Simulation summary

r2SCAN predicts that Pb3Ti2SnO9 (Pm) (remark: doubtful) has a hole effective mass m_h* harmonically averaged over directions of 0.608 mₑ.